Calculated properties

| formula | symmetry | system | functional | remark | result |
|---|---|---|---|---|---|
| BaMnPtO6 | P312 | - | r2SCAN | - | highest spin magnetic moment among all atomic sites 2.391 μ_B |
| PtLaMg | No. 129 | (100)-oriented surface, film 6.3 angstroms in thickness | HSE06 | - | average DOS within approximately ±0.2 eV of the Fermi level 0.709 states/eV per atom |
| VPd3 | Pm-3m | Fe substituting for V, 1 in 8 | PBEsol | - | average DOS within approximately ±0.4 eV of the Fermi level 1.017 states/eV per atom; spin polarization near EF 49.83 %; highest spin magnetic moment among all atomic sites 3.371 μ_B |
| L12 SnPt3 | - | (311)-oriented surface, film 3.6 angstroms in thickness | r2SCAN | - | calculated Eg 0.00 eV |
| AlV3Zr2 | No. 166 | neutral antisite vanadium on the Al sublattice, 24-atom host supercell, chemical potentials taken from the elemental phases | PET-OMAD-S (machine-learned potential) | - | E_form 0.96 eV |
| IrKCs2F6 | No. 225 | Ir-site Cd, 1 out of 4 | r2SCAN+rVV10 | - | net magnetic moment of the simulation cell (spin only) 1 μ_B |
| Co2Fe7 | No. 164 | (0001)-oriented surface, film 21.8 angstroms in thickness | vdW-DF2 | - | net magnetic moment μ 2.39 μ_B/atom |
| SnIn2Rh2 | No. 127 | (100)-oriented surface, film 7.1 angstroms in thickness | rev-vdW-DF2 | - | average DOS within approximately ±0.2 eV of the Fermi level 0.686 states/eV per atom |
| Ti2TlC | P63/mmc | - | rSCAN | - | average DOS within approximately ±0.4 eV of the Fermi level 0.356 states/eV per atom |
| Sb3AsTe3 | No. 12 | neutral interstitial Li, 42-atom host supercell, chemical potentials taken from the elemental phases | rVV10 | - | E_form -0.71 eV |
| Al2Pt7Ca3 | No. 12 | neutral Ca vacancy (16-fold site), 36-atom host supercell, chemical potentials taken from the elemental phases | r2SCAN+SOC | doubtful: it includes the strain energy of another functional's geometry | E_form 2.61 eV |
| Sn4PbHgTeSSe4 | No. 65 | - | r2SCAN | - | average DOS within approximately ±0.4 eV of the Fermi level 0.237 states/eV per atom |
| PtK2RbO4 | No. 119 | (100)-oriented surface, film 6.3 angstroms in thickness | PBEsol | - | surface energy γ 0.46 J/m² |
| Hg2Cd3Se2Te3 | No. 8 | neutral Te vacancy (next to 4 Cd), 30-atom supercell | GW (G₀W₀@r2SCAN) | - | calculated largest energy gap near the Fermi level 1.343 eV; calculated highest occupied to lowest unoccupied eigenvalue gap 1.343 eV |
| Ga3InP2Sb2 | No. 5 | In-site Al, 1 out of 4 | HSE06 | - | calculated largest energy gap near the Fermi level 1.383 eV; calculated highest occupied to lowest unoccupied eigenvalue gap 1.383 eV |
| Bi2RuLiO6 | No. 14 | Bi-site Sn, 1 out of 8 | HSE06 | not the ground state | lattice parameter along the a axis 5.429 Å; b lattice parameter 5.822 Å; cell parameter along the c axis 9.487 Å; mean distance between the dopant and its 8 nearest neighbours 2.347 Å; atomic volume change ΔΩ/Ω0 -0.016 % |
| Zn4AgPd5 | No. 123 | - | PBEsol | - | lowest Γ-point phonon frequency excluding acoustic modes (imaginary reported as negative) 54.88 cm-1 |
| Ni5Ir | No. 12 | - | PBEsol+DMFT | - | max. long-lived d moment (PM state) 0.256 μ_B; maximum instantaneous local moment of a d shell 1.057 μ_B; ratio of the quasiparticle effective mass to the band mass 1.678 |
| Ni2Co5Mn3 | No. 123 | - | PBEsol | not the ground state | compression modulus 234 GPa |
| Pt9MnZr2 | No. 123 | neutral interstitial N, 24-atom supercell | r2SCAN | - | maximum atomic displacement in the host lattice 0.139 Å |
| In4AlP2Sb3 | C2 | - | r2SCAN | - | V/N 29.7 Å3/atom |
| NbCu3S2Te2 | No. 35 | Te-site I, 1 out of 8 | r2SCAN | - | net magnetic moment of the simulation cell (spin only) 1 μ_B; highest spin magnetic moment among all atomic sites 0.429 μ_B |
| RhLaLiSi2 | No. 22 | - | r2SCAN | - | lattice parameter along the a axis 6.008 Å; b lattice parameter 6.004 Å; cell parameter along the c axis 9.900 Å; D_calc 5.671 g cm⁻³; avg. NN distance rNN 2.609 Å; average distance from Li to its 4 nearest neighbors 2.468 Å |
| Cu4Pt5Mo | No. 123 | Pt-site Pd (site 2 of 3), with 20% palladium | r2SCAN | - | average DOS within approximately ±0.4 eV of the Fermi level 0.813 states/eV per atom |
| Mo2VTiN4 | No. 187 | - | r2SCAN | - | average DOS within approximately ±0.4 eV of the Fermi level 0.389 states/eV per atom |
| Rh4TiMg3 | No. 123 | neutral antisite Ti on the Mg sublattice (site 2 of 3), 32-atom supercell | TM | - | average DOS within approximately ±0.4 eV of the Fermi level 0.357 states/eV per atom |
| SnZrS4 | No. 12 | 2D sheet, 2-layer slab | TASK | - | hole conductivity effective mass (directional harmonic mean) 0.607 m_0 |
| Pd2TiHf3 | No. 99 | - | MACE-MPA-0 (machine-learned potential) | - | formation energy from the elements -0.50 eV/atom |
| PtRh2V3 | No. 123 | (110)-oriented surface, film 7.6 angstroms in thickness | r2SCAN+rVV10+SOC | - | surface energy γ 3.18 J/m² |
| CuPdIrTi | No. 216 | Ir-site Co, 1 out of 8 | optPBE-vdW | - | average DOS within approximately ±0.4 eV of the Fermi level 0.415 states/eV per atom; spin polarization near EF 0.76 %; net magnetic moment of the simulation cell (spin only) 0.162 μ_B; highest spin magnetic moment among all atomic sites 0.261 μ_B |
| TaSrNO2 | No. 6 | neutral Ta vacancy (next to 3 N and 3 O), 30-atom host supercell, chemical potentials taken from the elemental phases | MS1 | doubtful: it includes the strain energy of another functional's geometry | E_form 7.42 eV |
| Pd2La2Mg | No. 127 | neutral Pd vacancy, 30-atom supercell | r2SCAN | - | average displacement of first-nearest-neighbor atoms away from the defect site 0.024 Å; maximum atomic displacement in the host lattice 0.099 Å |